{"formula": "wurtzite ZnO", "sg": "P63mc", "case": "Tc on Zn's site, charge +3, spin 1, about C3v symmetry, nucleus: O with 4 Zn at 1.93 to 1.99 Å, 3.98 Å from the atom with the most spin, mean of 6 alike", "xc": "DFT-HSE06", "principal ¹⁷O hyperfine value (smallest in size) [MHz]": -0.82, "principal ¹⁷O hyperfine value (middle in size) [MHz]": -0.90, "principal ¹⁷O hyperfine value (largest in size) [MHz]": -1.99, "core-polarization part of the isotropic ¹⁷O hyperfine coupling [MHz]": 0.21}
{"formula": "amorphous multicomponent oxide with In, Ga and Zn cations in a mole ratio of 2:1:3", "case": "In atom (bonded to 6 O; 3.53 Å from the defect) at an O vacancy holding one H (charge -1; as H on metal; the missing O was bonded to 2 In, 1 Ga and 1 Zn; nearest metals In at 1.8 Å, In at 2.2 Å, Ga at 2.4 Å, Zn at 2.8 Å and Zn at 3.4 Å)", "xc": "HSE06 on r²SCAN geometries", "remark": "such values missed their lab check, which had only other elements; a learned potential made the glass; it may ionize in a larger cell; metals trap two of the electrons, and in HSE06 such forms are almost never as stable as charge +1; includes a lasting rearrangement of the glass", "quadrupole coupling C_Q of ¹¹⁵In [MHz]": -289}
{"formula": "gaseous Pt(CO)2(PMe3)", "case": "name: dicarbonyl(trimethylphosphine)platinum", "xc": "B2GP-PLYP-D3(BJ)//ωB97X-D3(BJ)", "remark": "not checked against measurements", "vertical ionization energy [eV]": 7.85, "adiabatic ionization energy [eV]": 7.06, "vertical electron affinity [eV]": 0.39, "adiabatic electron affinity [eV]": 0.59, "anion vertical detachment energy [eV]": 0.69}
{"formula": "wurtzite aluminium nitride", "sg": "P6₃mc", "case": "pair made of an Y-on-Al substitution and the Al vacancy, charge -1, spin 1, about Cs symmetry, nucleus: N with 3 Al at 1.86 to 1.88 Å, with the most spin, mean of 2 alike", "xc": "DD-PBE0 on HSE06 geometries", "isotropic ¹⁴N hyperfine coupling a [MHz]": 15.3, "axial ¹⁴N hyperfine coupling b (A∥ = a + 2b) [MHz]": 17.5, "quadrupole coupling eQVzz/h of ¹⁴N [MHz]": 5.03, "net spin on the atom (in its Voronoi cell) [electrons]": 0.766}
{"formula": "a single Mn adatom at a B step (with a triangular microfacet) of Re(0001)", "xc": "r²SCAN+rVV10", "remark": "this method missed its lab check on barriers", "hopping barrier on the upper terrace [eV]": 0.107, "hopping barrier along the step's foot [eV]": 0.215, "barrier for descending the step by a hop, from its upper edge [eV]": 0.429, "Ehrlich-Schwoebel barrier by a hop (descent saddle less terrace saddle) [eV]": 0.550}
{"formula": "vacancy-compensated Ag-doped ZrO₂ in the antipolar Pbca structure, 6.25% Ag on cation sites, 4.69% V_O on O sites", "case": "fully relaxed, single Zr₃₀Ag₂O₆₁ SQS", "xc": "DFT-PBEsol", "remark": "not checked against measurements", "shortest edge of the pseudocubic cell [Å]": 5.013, "middle edge of the pseudocubic cell [Å]": 5.118, "longest edge of the pseudocubic cell [Å]": 5.244}
{"formula": "gaseous SiF2(NiPr2)", "case": "name: (diisopropylamido)difluorosilicon", "xc": "ωB97M-V//ωB97X-D3(BJ)", "remark": "the ion is at best metastable", "change in the cation's energy on relaxing from the neutral's geometry [eV]": -1.20}
{"formula": "amorphous multicomponent oxide with In, Ga and Zn cations in a mole ratio of 2:3:1", "case": "O atom (bonded to 1 In and 2 Zn at 1.92 to 2.06 Å), defect-free, melt-quenched sample 6", "xc": "DFT-r2SCAN", "remark": "such values missed their lab check; a learned potential made the glass", "quadrupole coupling C_Q of ¹⁷O [MHz]": 3.78, "field-gradient asymmetry η": 0.52}
{"formula": "wurtzite gallium mononitride", "case": "pair made of an As-on-N substitution and a Be-on-Ga substitution, most favourable atomic arrangement for each defect charge", "xc": "DFT-r2SCAN", "remark": "not checked against measurements", "transition level above valence band (0/-1) [eV]": 0.98, "pressure coefficient of the transition level's height above the valence band (0/-1) [meV/GPa]": 6, "pressure coefficient of the transition level's depth below the conduction band (0/-1) [meV/GPa]": 30}
{"formula": "ferroelectric Pca2_1 Hf₀.₅Zr₀.₅O₂(001) film sandwiched between Ta-terminated TaC(111) electrodes under short-circuit conditions", "case": "8 cation planes thick, ordered alloy, rock-salt TaC strained to fit the film, abrupt single-domain model, polarization counted from cubic fluorite, polarized from bottom to top, with one O moved from the film's outermost layer into the electrode at the bottom interface, one per 79 Å², neutral cell, planes counted from the interface that the polarization points away from", "xc": "r²SCAN+rVV10", "remark": "not checked against measurements", "mean cation Bader charge in cation plane 7 [e]": 2.66, "mean cation Bader charge in cation plane 8 [e]": 2.19}
{"formula": "Aurivillius-phase strontium bismuth tantalum oxide", "sg": "Cmc2₁", "case": "Mo-on-Ta substitution", "xc": "DD-RSH-CAM", "zero phonon line (hole capture at charge 0) [eV]": 2.64, "relaxation energy (hole capture at charge 0) [eV]": 1.11, "mean phonon energy (hole capture at charge 0) [meV]": 86, "lower bound on the Huang Rhys factor (hole capture at charge 0)": 12.9, "classical barrier to nonradiative capture (hole capture at charge 0) [eV]": 0.53, "emission peak if radiative (hole capture at charge 0) [eV]": 1.53}
{"formula": "clean monoclinic HfO₂(1̄11)", "case": "reaction SiH3(NiPr2) → SiH3* + NiPr2* (dissociative adsorption), 1.31 nm² supercell", "xc": "RPBE//r²SCAN+rVV10", "remark": "not checked against measurements", "adsorption energy before reaction (negative if bound) [eV]": 0.96, "reaction energy (from the separated reactants to the product) [eV]": 0.86, "reaction energy (from the separated reactants to the product, at the best site found) [eV]": 0.39}
{"formula": "protonolysis reaction MoCl₃F(g) + HF(g) → MoCl₂F₂(g) + HCl(g)", "xc": "transition-state theory with Eckart tunneling on r²SCAN-D4//ωB97X-D3(BJ)", "remark": "the same calculation in ωB97M-V missed its lab check on rates", "log10 of the rate constant in cm³ molecule⁻¹ s⁻¹ (100 °C, high-pressure limit)": -18.0, "log10 of the rate constant in cm³ molecule⁻¹ s⁻¹ (200 °C, high-pressure limit)": -16.9, "log10 of the rate constant in cm³ molecule⁻¹ s⁻¹ (300 °C, high-pressure limit)": -16.2, "log10 of the rate constant in cm³ molecule⁻¹ s⁻¹ (400 °C, high-pressure limit)": -15.6}
{"formula": "diffusion of the interstitial N along the coincidence interface of C54 TiSi2(001) with Ti-terminated TiN(111)", "case": "matched at 7:19 surface cells, rotated by 4.2°, TiN strained by -3.1% and -3.6%, with a the shortest axis and c the longest", "xc": "RPBE", "remark": "the same calculation in r2SCAN missed its lab check; an idealized interface; the host has moments that may be an artifact; not relaxed in its magnetic state; the interface was relaxed in a higher electronic state", "segregation energy from the same defect in bulk TiSi2 (negative if bound) [eV]": -2.26}
{"formula": "amorphous Ga-Zn oxide (Ga:Zn = 1:1)", "case": "O atom (bonded to 1 Ga and 2 Zn at 1.84 to 1.95 Å), defect-free, quenched sample 5", "xc": "HSE06 on r²SCAN geometries", "remark": "such values missed their lab check; a learned potential made the glass", "quadrupole coupling C_Q of ¹⁷O [MHz]": 5.49}
{"formula": "a 4-atom Ir cluster on TiN(111), with a full layer of NH in the places of the next N", "case": "lowest form found, unreacted with the surface", "xc": "DFT-PBEsol", "remark": "the same calculation in r2SCAN+rVV10 missed its lab check; a much lower form counts as reacted only by a slightly stretched bond; rests on an intact structure that is metastable against reacting with the surface; an idealized termination", "energy to detach one atom as an isolated adatom [eV]": 1.46}